Computed values

ωB97X-D3(BJ) run on gaseous GaMe2(OiPr)⁺, doublet, cation of: isopropoxodimethylgallium finished: r(Ga-C) (center to ligand) = 1.927 Å, Ga–O separation = 2.010 Å, angle between two Ga–C bonds = 152 degrees, smallest ∠(C–Ga–O) = 103 degrees, max. bond angle C-Ga-O = 104 degrees
ωB97X-D3(BJ) run on gas-phase SiH3N(CH3)2···BH3 adduct formed prior to ligand exchange to SiH4 and BH2N(CH3)2, S = 0 finished: interatomic distance R(Si-N) for the bond cleaved during the reaction = 1.80 Å, Mayer bond order of the reaction's scissile Si–N bond = 0.89, interatomic distance R(B-H) for the bond cleaved during the reaction = 1.22 Å, Mayer bond order of the reaction's scissile B–H bond = 0.95, silicon–hydrogen distance for the bond that the reaction forms = 2.88 Å, Mayer bond order of the Si–H bond formed in the reaction = 0.00
rev-vdW-DF2 run on H-passivated Ge(100)-2×1 surface with H–Ge–Ge–H dimers, ordered monolayer of the alkene C14H28 (Ge-H* + R-CH=CH2 → Ge-CH2CH2R*, R = dodecyl), areal density 3.13 nm⁻², 1-molecule supercell (remark: this kind of calculation missed its lab check; such changes were mostly too negative) finished: vacuum level shift ΔE_vac on coating, excluding band bending = -0.68 eV
PBEsol on r2SCAN+rVV10 geometries run on rutile TiO2, (111) film at +1% biaxial strain, space group C2/c, the ideal rutile cell's axes a ≤ b (remark: this method missed its lab check; its symmetry isn't settled) finished: optical relative permittivity parallel to a = 7.24, bb component of the electronic dielectric tensor = 7.24, ε∞ along c = 8.82
r²SCAN run on amorphous InGaZnO4, Zn atom (bonded to 5 O; 2.25 Å from the defect) at interstitial H (charge +1; as a hydroxyl; nearest metals Zn at 2.2 Å, Ga at 2.3 Å, In at 2.4 Å, In at 2.6 Å and Zn at 2.7 Å) (remark: such values missed their lab check; a learned potential made the glass; the sign means little, as η is near 1) finished: ⁶⁷Zn NMR quadrupolar coupling parameter C_Q = 21.4 MHz, EFG tensor asymmetry = 0.93
scalar-relativistic CCSD(T) run on isolated neutral Cr–La atom pair, most stable electronic state found, E = 0 for the dissociated atoms (remark: not checked against measurements) finished: V(r = 0.4 Å) = 3986.7 eV, V(r = 0.45 Å) = 2851.3 eV, V(r = 0.5 Å) = 2038.8 eV, V(r = 0.6 Å) = 1095.9 eV, V(r = 0.7 Å) = 640.7 eV, V(r = 0.8 Å) = 394.4 eV
PBE0-D3(BJ)//ωB97X-D3(BJ) run on gas-phase dissociative electron attachment e⁻ + Ru(EtCp)Me(CO) → Ru(EtCp)(CO)⁻ + CH3 (remark: not checked against measurements) finished: thermochemical threshold Eth(0 K) = 1.30 eV
r2SCAN ΔSCF on r2SCAN+rVV10 geometries run on (101)-oriented α-cristobalite SiO2 with a single-silanol surface concentration of 4.9 × 10¹⁴ cm⁻², Mo atom (in C12H31MoN4; bonded to 4 N, and to O of the surface) of the adsorbed product of the step O-H* + Mo(NtBu)2(NMe2)2 → O-Mo(NtBu)(NHtBu)(NMe2)2*, adsorbate coverage of 0.61 per nm² (remark: its lab check passed, but had no case like this; its calibration, in a metal, may not carry over; the product may have lower forms; functionals disagree widely; less sure for a transition metal in a compound) finished: binding energy Eb of the molybdenum 3d5/2 level with respect to the vacuum level of the surface without adsorbates (calibrated to one measured line) = 236.36 eV
r2SCAN+rVV10 with HSE06 band edges run on trigonal Te (space group P3121), interstitial Cr (remark: a lower state may be missing; a further charge may be stable; a charge may not be stable; this method missed its lab check) finished: highest stable charge q = 2 e
transition-state theory on HSE06-D3(BJ)//r2SCAN+rVV10 run on H-covered, 2×2-reconstructed GaP(001) surface, reaction Ga(CH3)3(g) + H* → Ga(CH3)2* + CH4(g) (exchange with a surface group; the molecule's C atom bonds to the surface group's H atom, and the rest of the molecule stays on the surface) at a surface P atom, each dimer carrying one hydrogen atom, supercell area 1.18 nm² (remark: not checked against measurements) finished: lg(r/s⁻¹) per free surface site, gas → TS, 1 Torr, 400 °C = -1.2, lg(r/s⁻¹) per free surface site, gas → TS, 1 Torr, 550 °C = -0.9, lg(r/s⁻¹) per free surface site, gas → TS, 1 Torr, 700 °C = -0.7, log10[k(400 °C)/s⁻¹], starting from the adsorbed state = 3.9, log10[k(550 °C)/s⁻¹], starting from the adsorbed state = 5.4, log10[k(700 °C)/s⁻¹], starting from the adsorbed state = 6.5
transition-state theory on r2SCAN+rVV10 (no better than guessing on published processes) run on bare W(110) versus amorphous Si3N4 with surface densities of 4.3 nm⁻² NH2 and 4.3 nm⁻² NH, initial uptake of tris(tert-butoxy)(hydroxy)silane with no inhibitor, p_precursor = 10 Pa (remark: this method missed its lab check on sticking probabilities; first steps on ideal surfaces, not a film's selectivity; one patch of a glass that a learned potential made; the slab has a lower form; this approach missed its lab check on selectivity; uptake on Si3N4 may be too low) finished: log10(R_W(110)/R_Si3N4) for uptake at 250 °C = 3.5
harmonic transition-state theory on RPBE//rev-vdW-DF2 run on formation of cyclo[CH2CH2CH2CH2CH2CH]* and H* from cyclo[CH2CH2CH2CH2CH2CH2]* on the Rh(211) facet finished: base-10 logarithm of the per-site reverse rate constant in s⁻¹ at 300 °C and unit coverages = 7.8, log10 of the reaction probability per gas-surface collision at 300 °C = -9.5